Computed values

PW91 run on Bi2 Se1 in P-3m1, No. 164, +1% biaxial strain in the (10-10) plane (remark: doubtful) finished: density of states within about 0.4 eV of the Fermi level = 0.467 states/eV per atom
GGA-PBEsol run on Se5 Te3 Ti4 in Pm, No. 6 finished: density of states within about 0.4 eV of the Fermi level = 0.602 states/eV per atom
GGA-PBEsol run on Li2Fe3TeO8 in P63mc, at 3 GPa finished: density of states within about 0.4 eV of the Fermi level = 0.602 states/eV per atom, spin polarisation near the Fermi level = -27.60 %, largest spin moment on one atom = 3.283 μB
GGA-PBEsol run on O8 Ru1 V3 in Cmmm, No. 65, -1% uniaxial strain along [001] finished: density of states within about 0.4 eV of the Fermi level = 0.547 states/eV per atom, spin polarisation near the Fermi level = 36.70 %, largest spin moment on one atom = 0.485 μB